{"formula": "non-polar orthorhombic (Pbcn) HfO2 with Se on 3.12% of the anion sites", "case": "relaxed lattice, Hf32O62Se2 simulation cell", "xc": "r2SCAN+rVV10", "Bader charge of Hf (average) [e]": 2.72, "Bader charge of O (average) [e]": -1.37, "Bader charge of Se (average) [e]": -1.08}